First-principles data

| crystal | space group | case | method | remark | surface energy [J m⁻²] |
|---|---|---|---|---|---|
| Ti3GaC | P4/mbm | (100) surface, 11.6 Å film | HSE06 | doubtful: it includes the strain energy of another functional's geometry | 2.4 |
| (100) orthorhombic CoTi surface | Pnma | 10.4 Å thick | PBEsol | - | 2.5 |
| (010) orthorhombic ordered In0.6Al0.4As0.8Sb0.2 surface | Imm2 | 8.5 Å thick | r²SCAN | - | 0.6 |
| (110) cubic IrBaCsH6 surface | F-43m | 8.8 Å thick | HSE06 | - | 0.2 |
| YbTl3 | Pm-3m | (111) surface, 8.2 Å film | PBEsol | - | 0.6 |
| (11-20) hexagonal GaTi4C2As surface | P-6m2 | 6.2 Å thick | PBEsol | - | 2.4 |
| (10-10) hexagonal Cu2V surface | P6/mmm | 14.3 Å thick | rev-vdW-DF2 | doubtful: it includes the strain energy of another functional's geometry | 2.5 |
| (100) tetragonal Bi2CaF8 surface | I4/mmm | 8.4 Å thick | SevenNet-0 (machine-learned potential) | - | 0.4 |
| Pd2Au6Al | C2/m | (100) surface, 7.0 Å film | HSE06 | doubtful: it includes the strain energy of another functional's geometry | 0.9 |
| (0001) rhombohedral Al4Cu2Ag surface | R-3m | 15.3 Å thick | r²SCAN | - | 0.8 |
| (010) monoclinic Pb3SSe2 surface | P21/m | 8.5 Å thick | r2SCAN+rVV10 | doubtful: it includes the strain energy of another functional's geometry | 0.5 |
| (110) tetragonal Mo3TaTi2 surface | P4mm | 6.7 Å thick | BEEF-vdW | doubtful: it includes the strain energy of another functional's geometry | 2.4 |